Simulation summary

Fe78B12Co10 metallic glass by DFT-r2SCAN (remark: a learned potential made the glass) => density 7.580 g/cm³, mean coordination 12.4, mean bond length 2.516 Å, formation energy 0.0579 eV/atom
amorphous 27.4Ta2O5–36.9TiO2–29.3HfO2–6.4ZrO2 (mol%) by r2SCAN+rVV10 (remark: a learned potential made the glass) => density 7.020 g/cm³, Young's modulus 105 GPa, mean coordination of the cations 5.81, mean bond length 2.002 Å, formation energy -3.28 eV/atom
a-Ge32.5Ga15S52.5 by a learned potential => density 3.516 g/cm³, number density 41.60 atoms/nm³, mean coordination 3.048
amorphous Al40.5Si26.5La22Y11 oxide by a learned potential => density 3.898 g/cm³, number density 72.84 atoms/nm³, mean coordination of the cations 5.08